Calculated properties

We ran all-electron r2SCAN ΔSCF on r2SCAN+rVV10 geometries on a Br atom (bonded to Ta; Br-Ta 2.42 Å; one of 3 alike) of gaseous tantalum pentabromide (TaBr5) (isolated molecule) (remark: its lab check passed, but lacked some of these elements) and found that its Br 3d5/2 binding energy minus that of Br bonded to H in gaseous HBr is -1.13 eV.